Simulation summary

Formula & Functional & Remark & Nearest-neighbour distance to Mo at the preferred adsorption site [angstrom] & Δz from the clean surface's topmost atom, at the most stable binding site [angstrom] & Bader charge at the preferred adsorption site [e] & Magnitude of the adatom's Hirshfeld magnetic moment (spin only) at the lowest-energy site [Bohr magnetons] \\
\hline
a single Pd adatom on Mo(211) & r2SCAN+rVV10 & the slab's magnetism may be an artefact & 2.59 & 1.26 & -0.65 & 0.00 \\